DFT results

Compound, Space group, System, Theory, Remark, ΔE_sub [eV]
Sc3InGa2N6, Cm, "O substituting for N (next to 1 Ga and 5 Sc), 1 in 12", r2SCAN+rVV10, -, -2.17
Ge3C5, P-43m, "B substituting for Ge, 1 in 24", r²SCAN, -, 0.00
C15 Fe2Hf, -, "Co on the Fe site, 1/16 substitution", GGA-PBE, -, 0.01
V3Bi3N8, "Pm, No. 6", "Sn on the vanadium site (site 3 of 3), 1/6 substitution", r²SCAN, -, 4.26
Ga2YN3, "P3m1, No. 156", "Al on the Ga site (site 2 of 2), 1/8 substitution", r2SCAN+rVV10, -, -1.72
NbTaO5, "P2/m, No. 10", "W on the Nb site, 1/4 substitution", GGA-PBEsol, doubtful, 2.31
hafnium oxide, "Pbca, No. 61", "P on the O site (4-fold site), 1/32 substitution", SevenNet-l3i5 (machine-learned potential), -, 7.80
D019 Co3Nb, -, "Ti on the Nb site, 1/6 substitution", rVV10, doubtful: it includes the strain energy of another functional's geometry, -0.33
ordered Ta0.5Nb0.5C, "P-6m2, No. 187", "Bi on the Ta site, 1/8 substitution", PET-OMAD-S (machine-learned potential), -, 6.56
rocksalt cesium fluoride, -, "Rb on the Cs site, 1/16 substitution", r²SCAN, -, 0.03
Rh3Hf3Si2Ge, "P3, No. 143", "Ga on the Si site (next to 3 Hf and 6 Rh), 1/6 substitution", DFT-LDA, doubtful: it includes the strain energy of another functional's geometry, 0.76
Zr3Si3N8, R3, "Ge substituting for Si, 1 in 6", DFT-LDA, doubtful: it includes the strain energy of another functional's geometry, 1.76
Mo2WNbS8, "P1, No. 1", "As on the S site (site 5 of 8), 1/24 substitution", PET-MAD-S 1.6 (machine-learned potential), doubtful: it includes the strain energy of another functional's geometry, 1.54
AlNb6SiC4, "P-6m2, No. 187", "Cl on the C site (site 2 of 2), 1/16 substitution", GGA-PBE, doubtful: it includes the strain energy of another functional's geometry, 2.95
ordered Al0.25Ga0.75P, "P-43m, No. 215", "Si on the Ga site, 1/12 substitution", r²SCAN, -, 1.73
TiSrLiH6, "F-43m, No. 216", "Pt on the Ti site, 1/4 substitution", SevenNet-l3i5 (machine-learned potential), -, -1.62
ordered Mg0.75Zn0.25O, "Pm-3m, No. 221", "In on the Mg site, 1/12 substitution", r2SCAN+D3(BJ), doubtful: it includes the strain energy of another functional's geometry, 5.63
KIF4, Fmmm, "S substituting for I, 1 in 4", r²SCAN, -, 0.95
Ga2InN3, "P3m1, No. 156", "Mg on the Ga site (site 2 of 4), 1/12 substitution", GGA-PBEsol, doubtful, 0.65
Sn2S3Te, P3m1, "I substituting for Te, 1 in 4", AM05, doubtful: it includes the strain energy of another functional's geometry, -0.72
silicon carbide, "I-4m2, No. 119", "N on the C site, +1% biaxial strain in the (001) plane, 1/16 doping", GGA-PBE, -, -0.38
BiNiLu, "I-4m2, No. 119", "Si on the Bi site, -1% biaxial strain in the (001) plane, 1/8 doping", GGA-PBE, doubtful: it includes the strain energy of another functional's geometry, -0.35
Ge3Si7, C2, "P substituting for Ge (site 1 of 2), 1 in 9", PET-MAD-S 1.6 (machine-learned potential), -, 0.05
silica, "R32, No. 155", "Al on the Si site, 1/9 substitution", PET-OMat-S (machine-learned potential), -, 2.03